Formula; Method; Conduction band discontinuity ΔE_c (positive if higher in the second layer) [eV]; Valence band discontinuity ΔE_v (positive if higher in the first layer) [eV]; Computed band gap of the first layer [eV]; Computed band gap of the second layer [eV]
junction between indium arsenide and In0.375Al0.625As0.125Sb0.875 (substrate: In0.875Al0.125As(001)); HSE06 + spin-orbit coupling; 1.32; -0.442; 0.308; 1.18
junction between In0.3125Ga0.6875As0.25Sb0.75 and AlAs0.125Sb0.875 (substrate: GaSb(001)); HSE06 + spin-orbit coupling; 0.789; 0.406; 0.313; 1.51